Calculated properties

compound; space group; case; method; remark; result; lab value
rhombohedral BiScSb2Te6; No. 160; hafnium replacing bismuth (Hf_Bi), 1 in 4; PBEsol; doubtful: the moment doesn't fit the electron count, so bands are partly filled on this k-mesh; "theoretical widest gap near the Fermi level 0.403 eV; theoretical gap between filled and empty levels 0.000 eV"; -
rhombohedral Sn3Si4Ge7; No. 146; -; HSE06; -; "theoretical widest gap near the Fermi level 0.993 eV; theoretical gap between filled and empty levels 0.993 eV"; -
trigonal ordered Sc0.5In0.5N; No. 156; -; evGW@r2SCAN; -; "theoretical widest gap near the Fermi level 2.117 eV; theoretical gap between filled and empty levels 2.117 eV"; -
monoclinic hafnium germanate; No. 15; -; HSE06@PBE; -; "theoretical widest gap near the Fermi level 6.257 eV; theoretical gap between filled and empty levels 6.257 eV"; -
rhombohedral ZrY2CaO6; No. 146; lutetium replacing yttrium (Lu_Y) (site 2 of 2), 1 in 8; LDA; -; "theoretical widest gap near the Fermi level 4.450 eV; theoretical gap between filled and empty levels 4.450 eV"; -
orthorhombic Zn2Mg2CsAs3; No. 47; -; PBEsol; -; "theoretical widest gap near the Fermi level 0.692 eV; theoretical gap between filled and empty levels 0.692 eV"; -
tetragonal Sn5Pt5Nb4; No. 82; -; DD-r2SCANH; -; "theoretical widest gap near the Fermi level 1.119 eV; theoretical gap between filled and empty levels 1.119 eV"; -
La3NbO7; C2221; Sr substituting for La (6-fold site), 16.7% Sr; HSE06; -; "theoretical widest gap near the Fermi level 3.996 eV; theoretical gap between filled and empty levels 0.000 eV; net spin moment of the cell 1 μB; largest spin moment on one atom 0.294 μB"; undoped La3NbO7 (phase not stated): band gap = 3.9 eV (powder)